beta-trisilicon tetranitride (No. 176), chromium-for-silicon substitution (CrSi), charge +1, spin 1/2, about Cs symmetry, nucleus: N with 2 Si at 1.76 Å and 1 Cr at 1.79 Å, 1.79 Å from the atom with the most spin by DFT-HSE06 → ¹⁴N isotropic hyperfine coupling constant -4.90 MHz, ¹⁴N anisotropic hyperfine constant b (A∥ = a + 2b) 3.31 MHz, ¹⁴N nuclear quadrupole coupling constant -1.75 MHz, η 0.02, spin density integrated over the atom's Voronoi cell 0.031 electrons, net s-electron spin within the atom's projector augmented-wave sphere -0.001 electrons